First-principles data

N3 Sc4 Zn1 (P6₃/mmc) by DFT-r2SCAN => average Bader charge of Zn -1.18 e, average Bader charge of Sc 1.74 e, average Bader charge of N -1.92 e
Ba1 H6 N3 Rb1 (C2/c) by DFT-r2SCAN => average Bader charge of Rb 0.83 e, average Bader charge of Ba 1.57 e, average Bader charge of N -1.37 e, average Bader charge of H 0.28 e
Ga1 La2 Si2 (C2/m) by DFT-r2SCAN => average Bader charge of La 1.37 e, average Bader charge of Ga -0.55 e, average Bader charge of Si -1.09 e
Hf6 N1 Zr2 (Fm3̄m) by DFT-r2SCAN => average Bader charge of Hf 0.29 e, average Bader charge of Zr 0.17 e, average Bader charge of N -2.08 e
Au2SbAs (R-3m) by DFT-r2SCAN => average Bader charge of Au -0.38 e, average Bader charge of Sb 0.65 e, average Bader charge of As 0.10 e
AlTaO4 (I41/a) by DFT-r2SCAN => average Bader charge of Al 2.58 e, average Bader charge of Ta 3.07 e, average Bader charge of O -1.41 e
C₁₂H₁₆N₂O₄ (P1̄) by r2SCAN+rVV10 => average Bader charge of C 0.27 e, average Bader charge of H 0.07 e, average Bader charge of O -0.84 e, average Bader charge of N -0.52 e
Ge3 Ir2 Mg2 (C2/m) by DFT-r2SCAN => average Bader charge of Mg 1.61 e, average Bader charge of Ir -1.75 e, average Bader charge of Ge 0.09 e
C9H11Cl3N2O3 (P-1) by r2SCAN+rVV10 => average Bader charge of C 0.58 e, average Bader charge of H 0.14 e, average Bader charge of O -1.21 e, average Bader charge of N -1.32 e, average Bader charge of Cl -0.17 e
Ba1 Mn1 Sr1 Te3 (Pnma) by r2SCAN+rVV10 => average Bader charge of Ba 1.41 e, average Bader charge of Sr 1.51 e, average Bader charge of Mn 0.90 e, average Bader charge of Te -1.27 e
Rb2NaCuBr5 (Cmc21) by r2SCAN+U+rVV10 => average Bader charge of Rb 0.84 e, average Bader charge of Na 0.87 e, average Bader charge of Cu 0.77 e, average Bader charge of Br -0.66 e
TiNb2S6 (C2/m) by r2SCAN+rVV10 => average Bader charge of Ti 1.80 e, average Bader charge of Nb 1.86 e, average Bader charge of S -0.92 e
Sc3Pd2Zn7 (R-3m) by DFT-r2SCAN => average Bader charge of Sc 1.52 e, average Bader charge of Pd -0.85 e, average Bader charge of Zn -0.41 e
Mo1 N4 Ti3 (Pm3̄m) by DFT-r2SCAN => average Bader charge of Ti 1.82 e, average Bader charge of Mo 1.64 e, average Bader charge of N -1.78 e
Pb3Cd3(BO3)4 (P63/m) by DFT-r2SCAN => average Bader charge of Pb 1.39 e, average Bader charge of Cd 1.37 e, average Bader charge of B 2.40 e, average Bader charge of O -1.49 e
Mn1 Sn3 (Cmce) by DFT-r2SCAN => average Bader charge of Mn 0.37 e, average Bader charge of Sn -0.12 e
Co3 Rh2 (C2/m) by DFT-r2SCAN => average Bader charge of Co 0.27 e, average Bader charge of Rh -0.41 e
C₈H₁₁NO₃S₂ (P1̄) by r2SCAN+rVV10 => average Bader charge of C 0.33 e, average Bader charge of H 0.07 e, average Bader charge of O -1.03 e, average Bader charge of N -0.75 e, average Bader charge of S 0.18 e
Ba3 Cu2 Sn7 (Cmmm) by DFT-r2SCAN => average Bader charge of Ba 1.18 e, average Bader charge of Cu -0.35 e, average Bader charge of Sn -0.41 e
Au4 Ge3 Sr1 (P4/mmm) by DFT-r2SCAN => average Bader charge of Sr 1.46 e, average Bader charge of Au -0.52 e, average Bader charge of Ge 0.21 e
C4 La3 Rh1 (C2/m) by DFT-r2SCAN => average Bader charge of La 1.48 e, average Bader charge of Rh -0.58 e, average Bader charge of C -0.97 e
Cu3 Te4 Ti1 (P4̄3m) by r2SCAN+rVV10 => average Bader charge of Cu 0.12 e, average Bader charge of Ti 1.46 e, average Bader charge of Te -0.46 e
Fe4RhAl5 (Pmmm) by DFT-r2SCAN => average Bader charge of Fe -1.46 e, average Bader charge of Rh -2.28 e, average Bader charge of Al 1.63 e
As2 Ba1 Mg1 (Fmm2) by r2SCAN+rVV10 => average Bader charge of Ba 1.33 e, average Bader charge of Mg 1.58 e, average Bader charge of As -1.45 e
K₂Fe(SO₄)₂·2H₂O (P1̄) by r2SCAN+U => average Bader charge of K 0.90 e, average Bader charge of Fe 1.56 e, average Bader charge of H 0.63 e, average Bader charge of S 4.06 e, average Bader charge of O -1.40 e
Cr2 O8 Pd1 Rb1 (P3̄) by DFT-r2SCAN => average Bader charge of Rb 0.91 e, average Bader charge of Pd 1.51 e, average Bader charge of Cr 2.17 e, average Bader charge of O -0.85 e
Zr4W2Al3C3 (C2/c) by DFT-r2SCAN => average Bader charge of Zr 1.55 e, average Bader charge of W 0.17 e, average Bader charge of Al -0.29 e, average Bader charge of C -1.90 e
Y2CuSi3 (Imm2) by DFT-r2SCAN => average Bader charge of Y 1.66 e, average Bader charge of Cu -0.83 e, average Bader charge of Si -0.83 e
Lu1 O4 W1 (I4₁/a) by r2SCAN+U => average Bader charge of Lu 2.28 e, average Bader charge of W 2.77 e, average Bader charge of O -1.26 e
Hg1 Ir2 Lu3 (P4/mmm) by DFT-r2SCAN => average Bader charge of Lu 1.62 e, average Bader charge of Ir -1.84 e, average Bader charge of Hg -1.17 e
Ba3BiFe2O8 (P-3m1) by r2SCAN+U => average Bader charge of Ba 1.59 e, average Bader charge of Bi 2.15 e, average Bader charge of Fe 1.74 e, average Bader charge of O -1.30 e
Tl2UO2F4 (C2/m) by r2SCAN+rVV10 => average Bader charge of Tl 0.89 e, average Bader charge of U 3.14 e, average Bader charge of O -0.97 e, average Bader charge of F -0.74 e